Calculations on tin incorporated on the carbon sublattice (SnC) in 4H-silicon carbide (4H polytype, C(h) site, q = +1, 1 unpaired electron, no phonon-carrier scattering, defect concentration 1×10²⁰ cm⁻³, directionally averaged) with PBEsol (partly with r2SCAN force constants) + T-matrix and Boltzmann transport (remark: the same calculation in r2SCAN missed its lab check on dopants that give free carriers; the defect's scattering is probably a little low; leaves out scattering by the defect's spin or reorientation; rough, as its electronic state depends on the k-points; sensitive to a small gap between the defect's levels) yield a lattice thermal conductivity at 300 K (with only the defect's force-constant change) of 174 W/(m K).